Computed values

DFT (r2SCAN) predicts that boundary diffusion of Au in fcc Rh along the Σ11 (113)[1-10] symmetric tilt boundary (remark: this method missed its lab check) has a ΔE_sub of Au relative to the most stable Au state there of 0.00 eV and an energy of the Au_Rh–V_Rh pair relative to the most stable Au state there of 1.28 eV.
RPBE predicts that boundary diffusion of Au in fcc Ir along the Σ11 (113)[1-10] symmetric tilt boundary (remark: the same calculation in r2SCAN missed its lab check) has a ΔE_sub of Au relative to the most stable Au state there of 0.00 eV and an energy of the Au_Ir–V_Ir pair relative to the most stable Au state there of 0.95 eV.